Benchmark for U2Co2Al (P4/mbm)

Lattice constant c: calculated: r2SCAN 3.355 Å; PBEsol 3.338 Å | lab: 3.461 Å (U3Si2 type)
Lattice constant a: calculated: r2SCAN 7.052 Å; PBEsol 6.999 Å | lab: 7.091 Å (U3Si2 type)
Density: calculated: r2SCAN 12.01 g/cm³; PBEsol 12.61 g/cm³ | lab: 11.85 g/cm³ (U3Si2 type, X-ray density)